Simulation summary

ReK$_{2}$RbO$_{4}$ [#82], +1.6% equibiaxial strain in (001); SevenNet-0 (machine-learned potential) (remark: without LO-TO splitting); ω$_{max}$(Γ) 748 1/cm
MoTiCN [#164]; DFT-HSE06; D(E) averaged from about 0.2 eV below to about 0.2 eV above E$_{F}$ 0.427 states/eV per atom